Calculations on the step NH₃* + F* → NH₂* + HF* on Mo(110) with a preadsorbed F coverage of 7.1 nm⁻² (1.12 nm² cell) with optB88-vdW//rev-vdW-DF2 (remark: the same calculation in rev-vdW-DF2 missed its lab check on clean surfaces' barriers; the layer rearranges into a higher form than its reference, and a lower one may exist; an adsorbed state may be short-lived) yield a reverse activation barrier from the separately adsorbed products of 0.18 eV.

With rev-vdW-DF2, we obtain for the step Si₂H₆* + Cl* → SiH₃SiH₂* + HCl* on Rh(111) with a preadsorbed Cl coverage of 6.0 nm⁻² (1.01 nm² cell) (remark: this method missed its lab check on clean surfaces' barriers; a bond is so stretched that an adsorbate may be little more than its pieces; an adsorbed state may be short-lived; the path may rise further; only an estimate, as no saddle converged) a reverse activation barrier from the separately adsorbed products of 2.68 eV.